DFT results

With PBEsol, we obtain for Mg2CdZnTe3Se in Pmm2 (remark: doubtful) a total (electronic + ionic) dielectric constant of 9.8. Calculations on wurtzite MgTe in P63mc (+4.5% shear strain between [11-20] and [1-100]) with r2SCAN+D3(BJ)-ATM yield a total (electronic + ionic) dielectric constant of 7.2. Experiment gives unstrained MgTe (β, wurtzite, P63mc) a static permittivity of 6.1.